Calculated properties

We ran GW (G₀W₀@PBE) on S (P3221) (+1.5% biaxial strain in the (0001) plane) and found that its calculated Eg (direct) is 3.601 eV. When YAuOSe (#160) is calculated with MACE-MPA-0 (machine-learned potential), the heat of formation is -1.51 eV/atom.